formula & symmetry & method & magnetic moment [μB/atom] \\
\hline
BaSbO3 & R-3 & r2SCAN & 0.00 \\